| crystal | system | functional | remark | out-of-plane IR intensity per cell [km/mol] |
|---|---|---|---|---|
| amorphous SiO2 with 4.1 OH per nm² | band of the Si-O stretch of O bonded to Hf and Si (mixed with the Hf-O stretch of O bonded to Hf and Si; one mode per cell) at the reacting site before the step O-H* + O-HfI3* → (O)2HfI2* + HI (earlier: HfI4 binds at O-H and loses I as HI), 1.5 nm² cell | rev-vdW-DF2 | not checked against measurements; one small patch, and a learned potential made the glass | 280 |